{"formula": "AlCl adsorbed on Al/Cu-terminated η2-CuAl(001) (axes b < c < a)", "xc": "RPBE//rev-vdW-DF2", "remark": "the same calculation in rev-vdW-DF2 missed its lab check", "energy of adsorption (negative = exothermic) [eV]": -1.42, "energy of formation from Al(s), HCl(g) and H2(g) [eV]": -1.08}
{"formula": "3C-SiC", "sg": "F-43m", "case": "Fe on Si's site, 3C polytype, charge -1, spin 5/2, about Td symmetry, nucleus: C with 4 Si at 1.88 to 1.89 Å, 3.61 Å from the atom with the most spin, mean of 12 alike", "xc": "HSE", "¹³C hyperfine tensor eigenvalue with the smallest absolute value [MHz]": 0.41, "middle principal component of the carbon-13 HFC tensor (ordered by magnitude) [MHz]": -0.52, "largest-magnitude principal component of the carbon-13 HFC tensor [MHz]": -0.61, "part of the ¹³C hyperfine constant a_iso due to core-electron spin polarization [MHz]": -0.06}
{"formula": "outward diffusion of C at the ferromagnetic Ni(111) surface", "case": "absorbed C (up to 2.15 Å deep) to adsorbed, each in its lowest-energy site, 2.1 atoms/nm²", "xc": "r2SCAN+rVV10 + harmonic transition-state theory on rescaled rev-vdW-DF2 geometries and vibrations", "remark": "the same calculation in rev-vdW-DF2 missed its lab check", "log10 k (k in s⁻¹) at 200 °C": -0.3, "log10 k (k in s⁻¹) at 300 °C": 2.0, "log10 k (k in s⁻¹) at 400 °C": 3.7}
{"formula": "β-Ga2O3", "sg": "C2/m, monoclinic", "case": "Mo dopant on a Ga site, Ga site type: 6 × O at mean 2.00 Å, spin polarization 1 μB at q = +2 and 2 μB at q = +1", "xc": "HSE", "remark": "the host also self-traps holes; such barriers missed their lab check, and real ones can be far lower", "classical activation energy for hole capture at charge +1, from the CC diagram [eV]": 0.33, "Marcus hole-capture barrier, q = +1 [eV]": 0.29}
{"formula": "the aqueous cleavage of the Si-H bond of Si-H on the dimer of a nine-atom cage cut from Si(100) and capped with H (a cluster model of silicon) by F⁻", "case": "3 further explicit waters, etchant at 1 mol/L, associative path", "xc": "ωB97M-V/SMD//B3LYP-D4", "remark": "this method missed its lab check", "log10 of the pseudo-first-order Eyring rate constant per bond in s⁻¹ at 25 °C and 1 mol/L etchant": -11.5, "Eyring log(k_2/M⁻¹ s⁻¹) per bond at 25 °C and infinite dilution": -11.5}
{"formula": "gaseous TaCl4Br", "case": "name: bromotetrachlorotantalum", "xc": "binary-encounter-Bethe (BEB) theory on G0W0 levels//ωB97X-D3(BJ)", "remark": "not checked against measurements", "total electron-impact ionization cross section at 12 eV [Å²]": 0.317, "total electron-impact ionization cross section at 15 eV [Å²]": 3.14, "total electron-impact ionization cross section at 20 eV [Å²]": 8.87, "total electron-impact ionization cross section at 30 eV [Å²]": 16.0, "total electron-impact ionization cross section at 50 eV [Å²]": 21.2, "total electron-impact ionization cross section at 70 eV [Å²]": 21.9}
{"formula": "zinc-blende ZnSe", "sg": "F-43m", "case": "Ge on Zn's site, neutral, 1e20 defects/cm³", "xc": "HSE06 (partly with r2SCAN force constants) + T-matrix and Boltzmann transport", "remark": "the same calculation in r2SCAN missed its lab check; from a small supercell, whose images affect the defect strongly", "κ_L (300 K, boundary MFP 20 nm) [W/m·K]": 3.35, "κ_L (300 K, boundary MFP 100 nm) [W/m·K]": 5.59, "κ_L (300 K, boundary MFP 1000 nm) [W/m·K]": 7.88}
{"formula": "initially bare GaAs(110), after adsorbing 4.4 HBr per nm²", "case": "1.35 nm² cell", "xc": "HSE06//r2SCAN+rVV10", "remark": "r2SCAN+rVV10 missed its lab check on level shifts", "HOMO level of the slab's upper half relative to vacuum [eV]": -6.35, "lowest unoccupied eigenvalue of the upper half of the slab, aligned to the vacuum level [eV]": -4.35}
{"formula": "hydroxylated monoclinic HfO2(-111), with 2.3 terminal OH and 2.3 bridging OH per nm², after 3.1 exchanges per nm² of OH for Cl", "case": "one impact of a neutral 50 eV Ar atom, incident along the normal, aimed at a point 0.1 Å from the highest Hf atom, on a line that passes 1.87 Å from O at the top and 0.10 Å from Hf 1.0 Å below the top, slab at 0 K", "xc": "r2SCAN molecular dynamics", "remark": "the pseudopotentials make the closest collision's repulsion too high; the total energy wasn't well conserved; one trajectory, not a mean", "maximum O recoil energy in the slab [eV]": 4.03, "maximum Hf recoil energy in the slab [eV]": 24.33, "maximum H recoil energy in the slab [eV]": 0.38, "maximum Cl recoil energy in the slab [eV]": 0.62}
{"formula": "gas-phase dissociative ionization e⁻ + SiF3(OtBu) → SiF3⁺ + OtBu + 2 e⁻", "xc": "CCSD(T)//ωB97X-D3(BJ)", "remark": "not checked against measurements", "thermodynamic threshold (T = 0 K) [eV]": 14.69}
{"formula": "a-Si3N4 whose surface holds 4.3 F and 4.3 NH per nm²", "case": "C atom (in C2H3O2; bonded to 2 O and C) of reacted acetic acid (split into C2H3O2 (on Si) and H (on N)), coverage 0.86 × 10¹⁴ cm⁻²", "xc": "PBEsol ΔSCF on r2SCAN+rVV10 geometries", "remark": "its lab check passed, but had no case like this; one small patch, and a learned potential made the glass; the surface is metastable, as it has a lower form; other products may be lower; less sure, as electrons probably drifted into a level that the hole pulls down", "binding energy E_b of the carbon 1s level with respect to the vacuum level of the surface without adsorbates (calibrated to one measured line) [eV]": 293.87}
{"formula": "reaction AlH3(N(CH3)3)* → AlH2(N(CH3)3)* + H* on Ir(111) precovered with 3.1 acac per nm²", "case": "1.61 nm² cell, acac: acetylacetonate", "xc": "rev-vdW-DF2", "remark": "this method missed its lab check on clean surfaces' barriers; the layer has a lower arrangement that the search missed; the layer rearranges into a higher form than its reference, and a lower one may exist; the search may have missed a lower arrangement of the layer; the clean surface's cell may differ in width", "ΔE_TS relative to the clean surface (gas-phase reference for both) [eV]": 1.13}
{"formula": "amorphous In-Ga-Zn-O (In:Ga:Zn = 1:3:6)", "case": "O atom (bonded to 4 Zn; 3.16 Å from the defect) at an O vacancy holding one H (charge -1; as H on metal; the missing O was bonded to 1 Ga and 2 Zn; nearest metals Ga at 1.8 Å, Zn at 1.9 Å, Zn at 2.5 Å, Ga at 2.9 Å and Zn at 3.4 Å)", "xc": "LAK on r2SCAN geometries", "remark": "such values missed their lab check; a learned potential made the glass; it may ionize in a larger cell; metals trap two of the electrons, and in HSE06 such forms are almost never as stable as charge +1; the sign means little, as η is near 1", "¹⁷O C_Q [MHz]": -1.52}
{"formula": "quartz (SiO2)", "sg": "P3221, trigonal", "case": "Re dopant on a Si site, charge 0, spin 1/2, about C2 symmetry, nucleus: Si with 4 O at 1.60 to 1.63 Å, 3.13 Å from the atom with the most spin, mean of 2 alike", "xc": "DD-PBE0 on HSE06 geometries", "Voronoi spin population of the atom [electrons]": 0.004}
{"formula": "the (20-25)[1-210] symmetric tilt grain boundary in hcp Hf", "xc": "r²SCAN", "remark": "a lower structure may exist", "radius of the largest interstitial hole, to the nearest nucleus [angstrom]": 2.46}
{"formula": "reaction 3 MoO2Br2(g) + 4 NH3(g) → Mo(s) + 2 MoOBr3(g) + 2 H2(g) + 2 N2(g) + 4 H2O(g)", "xc": "ωB97M-V with measured sublimation enthalpies", "remark": "this method missed its lab check", "ΔH_rxn(298 K) [eV]": 0.40}
{"formula": "amorphous Al2O3 with 7.2 F atoms/nm²", "case": "Cl atom (bonded to Si; one of 2 alike) of intact adsorbed SiHCl3, coverage 0.90 × 10¹⁴ cm⁻²", "xc": "PBEsol ΔSCF on r2SCAN+rVV10 geometries", "remark": "not checked against measurements; one small patch, and a learned potential made the glass; the surface is metastable, as it has a lower form; at best metastable, as a reacted form is lower", "ΔBE(Cl 2p3/2) vs. Cl bonded to Si in SiHCl3(g) [eV]": -0.11}
{"formula": "2H-MoSe2", "case": "Ca dopant on a Mo site", "xc": "r2SCAN+rVV10 with HSE06 band edges", "remark": "such peaks were too low in GaN", "emission peak energy for radiative hole capture in charge state -2 [eV]": 0.85}
{"formula": "zinc blende GaP", "sg": "F-43m, cubic", "case": "diffusion of Ga-site Sn via Ga vacancies, path: the lowest for long-range travel, charge -2", "xc": "GGA-PBEsol", "remark": "a rival form or path lies close; not checked against measurements", "lowest eigenvalue of the saddle-point elastic dipole tensor relative to the orientation-averaged ground state (positive for lattice expansion) [eV]": -3.6, "intermediate principal value of the saddle-point elastic dipole tensor relative to the orientation-averaged ground state (positive = expansive) [eV]": 0.2, "maximum eigenvalue of the elastic dipole difference P_saddle − ⟨P_gs⟩, with ⟨ ⟩ the average over orientations (positive = expansive) [eV]": 5.0}
{"formula": "ZrC", "sg": "Fm-3m", "case": "Hf on Zr's site", "xc": "optB86b-vdW on r2SCAN geometries", "remark": "not checked against measurements", "dissolution energy of Hf with elemental bulk Hf and Zr as reference states [eV]": -0.10}
{"formula": "an O vacancy near the interface of amorphous La2O3 on amorphous SiO2", "case": "2.4 Å into the amorphous La2O3 from interface 1, at a site bonded to 3 La", "xc": "TASK", "remark": "one site in one model; a lower structure may be missing; the same calculation in HSE06 missed its lab check", "effective electron correlation energy, U_eff, of the defect in charge state +1 [eV]": 0.88}
{"formula": "product adduct of the vapor-phase abstraction step RhH(PF3)4 + O → Rh(PF3)4 + OH", "case": "on the triplet surface", "xc": "ωB97X-D3(BJ)", "Rh-H internuclear distance for the bond broken in going from reactants to products [angstrom]": 3.41, "MBO of the Rh–H bond that breaks in the reaction": 0.00, "O-H bond distance (bond that forms during the reaction) [angstrom]": 0.98, "bond order (Mayer) of the O–H bond formed on going from reactants to products": 0.96}
{"formula": "the gas-phase abstraction Ru(PhEt)(chd) + F → Ru(cyclo[CH2CHCHCHCHCH])(PhEt) + HF", "case": "PhEt: ethylbenzene, chd: 1,3-cyclohexadiene", "xc": "ωB97M-V//ωB97X-D3(BJ)", "transmission coefficient κ (Eckart tunneling, highest TS, 100 °C)": 1, "transmission coefficient κ (Eckart tunneling, highest TS, 200 °C)": 1, "transmission coefficient κ (Eckart tunneling, highest TS, 300 °C)": 1, "transmission coefficient κ (Eckart tunneling, highest TS, 400 °C)": 1}
{"formula": "elementary step CHCC* + * → CCC* + H* on Mo5Si3(110) with Si termination", "xc": "rev-vdW-DF2", "remark": "this method missed its lab check", "transition-state energy relative to the adsorbed reactant [eV]": 1.06}
{"formula": "orthorhombic Mo2C", "sg": "Pbcn, orthorhombic", "case": "Cr dopant on a Mo site, chemical potentials bounded by the elemental phases or spontaneous vacancy formation, competing compounds not considered", "xc": "PBEsol on r2SCAN geometries", "remark": "not checked against measurements", "dissolution energy of Cr from bulk Cr (Mo-rich) [eV]": 0.37, "dissolution energy of Cr from bulk Cr (C-rich) [eV]": 0.07}
{"formula": "cubic NiAl", "sg": "Pm-3m, cubic", "case": "lanthanum impurity atoms dissolved, chemical potentials bounded by the elemental phases or spontaneous vacancy formation, competing compounds not considered", "xc": "PBEsol on r2SCAN geometries", "remark": "the same calculation in r2SCAN missed its lab check; may not be converged with the cell's size; this route is in doubt", "activation energy for Ni-vacancy-mediated diffusion at equilibrium under Ni-rich conditions, referenced to the most stable site [eV]": 5.79, "equilibrium E_a for Ni-vacancy-assisted diffusion from the ground-state site, Al-rich [eV]": 2.44}
{"formula": "Si(110)/SiO2/HfO2 stack", "case": "Hf atom (bonded to 6 O at 1.95 to 2.33 Å; 3.3 Å from the defect's centre; 3.3 Å into the amorphous HfO2 from the SiO2/HfO2 interface nearest the channel's lower face) at an O vacancy (charge 0; 4.8 Å into the amorphous HfO2 from the SiO2/HfO2 interface nearest the channel's upper face) in a stack", "xc": "HSE06 ΔSCF", "remark": "atoms' shifts narrowly missed their lab check; one small model of the interface; a final state kept from drawing electrons into an empty level; the frozen core made Hf's shifts 21% too large in test molecules", "ΔBE(Hf 4f) vs. the interior mean of defect-free amorphous HfO2 [eV]": -0.03}
{"formula": "F on O's site in amorphous In-Ga-Zn oxide (In:Ga:Zn = 5:1:6)", "xc": "HISS", "remark": "a learned potential made the glass; not checked against measurements; the sites that gave a value needn't be typical", "σ(ΔE_rxn) over sites for filling V_O from ½F2 (q = +2 → +1, E_F = E_C) [eV]": 0.54}
{"formula": "N ingress at the Si-terminated (011) face of IrSi", "case": "axis convention b < a < c, the least-bound N of an adlayer with θ(N) = 5.1 nm⁻² (4 per cell), other N atoms remaining on the surface, hop from the preferred site 0–2.15 Å deep to the preferred site 2.15–4.3 Å deep", "xc": "rev-vdW-DF2", "remark": "not checked against measurements; the layer reconstructs the surface, and other reconstructions may be lower; a whole plane shifted sideways, so it may depend on the slab's size; metastable, as a structure with another adatom moved lies lower", "overall electronic energy barrier (w/o ZPVE) [eV]": 1.56, "ΔZPE‡ [eV]": -0.05, "rate prefactor ν at 300 °C [s⁻¹]": 1.1e+13}
{"formula": "non-crystalline Ga-Zn oxide of metal composition Ga:Zn = 2:1", "case": "Ga atom (neighbours O at 1.86, 1.90 and 1.90 Å; H at 1.55 Å; nearest metal Ga at 2.77 Å; 1.55 Å from the defect) at interstitial H (charge -1; as H on metal; nearest metals Ga at 1.5 Å, Zn at 2.4 Å, Ga at 2.5 Å, Ga at 2.9 Å and Ga at 3.3 Å)", "xc": "LAK on r2SCAN geometries", "remark": "such values missed their lab check; a learned potential made the glass; usually not the lowest form at this charge", "⁷¹Ga C_Q [MHz]": -26.8, "electric field gradient asymmetry parameter": 0.41}
{"formula": "cubic Y2O3", "case": "Hf-H pair (Hf_Y–H_i), charge +1, spin 1/2, on the Y site with 6 O at a mean 2.28 Å, about C1 symmetry, nucleus: O with 4 Y at 2.26 to 2.33 Å and 1 H at 2.42 Å, 2.42 Å from the atom with the most spin", "xc": "r2SCAN on HSE06 geometries", "remark": "this charge is never the stable one", "e²qQ/h for ¹⁷O [MHz]": -1.33, "Voronoi spin population of the atom [electrons]": 0.087}
{"formula": "amorphous In-Ga-Zn-O (In:Ga:Zn = 1:1:2)", "case": "In atom (with a share of the trapped electrons; neighbours O at 2.10, 2.21, 2.22 and 2.64 Å; nearest metal Zn at 2.60 Å; 1.75 Å from the defect) at an O vacancy with one H 3.1 Å away (charge -1; as H on metal; the missing O was bonded to 2 Ga and 1 Zn; the metals nearest to the vacant site are In at 1.8 Å, Zn at 2.1 Å, Ga at 2.7 Å, In at 3.0 Å and Ga at 3.1 Å)", "xc": "LAK ΔSCF on r2SCAN geometries", "remark": "not checked against measurements; a learned potential made the glass; it may ionize in a larger cell; metals trap two of the electrons, and in HSE06 such forms are almost never as stable as charge +1; without the cell's charged background, about 0.2 eV higher per unit of positive charge", "indium 3d core-level binding energy minus its mean value in the film without defects [eV]": -0.65}